Computed values

With PW91, we obtain for MnFe3 (P4/mmm) a density of states within about 0.2 eV of the Fermi energy of 0.996 states/eV per atom, an average Fermi velocity of 2.422 10⁵ m/s, an electron spin polarization in an energy window around EF of 42.55 % and a maximum local spin moment of 2.286 μ_B.
Calculations on Cu2MnGaSe4 (I-4) (under uniaxial strain of -0.5% in the [001] direction) with DFT-PBEsol yield a density of states within about 0.2 eV of the Fermi energy of 0.317 states/eV per atom, an electron spin polarization in an energy window around EF of 99.90 %, a maximum local spin moment of 3.814 μ_B, a total energy per atom referenced to zero strain of 0.078 meV/atom and a uniaxial stress (tension positive) of -0.181 GPa.
Calculations on SnGe (I-4m2) with PW91 yield a density of states within about 0.2 eV of the Fermi energy of 0.421 states/eV per atom and an average Fermi velocity of 12.56 10⁵ m/s.
Calculations on AuZn2 (Fm-3m) (same cell size and shape as AuAl2) with revPBE yield a density of states within about 0.2 eV of the Fermi energy of 0.358 states/eV per atom and an average Fermi velocity of 11.41 10⁵ m/s.